Computed values

At the r2SCAN level, MgHf$_2$Pt$_2$ (P4/mbm, #127) shows an elastic constant (C11) of 193 GPa, an elastic constant (C12) of 132 GPa, an elastic constant (C13) of 127 GPa, an elastic constant (C33) of 212 GPa, an elastic constant (C44) of 58.2 GPa and an elastic constant (C66) of 72.7 GPa.